DFT results

1. hexagonal La2O2S: r²SCAN density 5.68 g/cm³ [experimental value: density = 5730 kg/m³]
2. PtRb3Sb (Cmcm, No. 63): r2SCAN+rVV10 volume 39.3 Å³ per atom
3. Cl4CuGa (P-42c, No. 112): optB86b-vdW density 3.18 g/cm³, energy above competing phases -28 meV/atom
4. Al3Sb3Se2Zn2 (C2, No. 5): HSE formation energy -0.49 eV per atom
5. Ba2SbCl (R-3m): r²SCAN volume 40.3 Å³ per atom
6. CaF7LaPb (Imm2, No. 44): r²SCAN net magnetic moment 0.00 μB per atom
7. PSbSe3 (R3m, No. 160): r2SCAN+rVV10 density 5.40 g/cm³, energy above competing phases 143 meV/atom, cohesive energy 2.94 eV/atom
8. AuLi6Zn (Pm-3, No. 200): r²SCAN calculated band gap 0.00 eV
9. F4H2Sr (P4/mmm, No. 123): r²SCAN net magnetic moment 0.00 μB per atom
10. Be2C4Zr3 (R-3m, No. 166): r2SCAN+rVV10 formation energy -0.74 eV per atom
11. Cl4Cs2I2Pd (I4/mmm, No. 139): r²SCAN calculated band gap 1.03 eV
12. B2CTc2 (P6_3/mmc, No. 194): r²SCAN net magnetic moment 0.00 μB per atom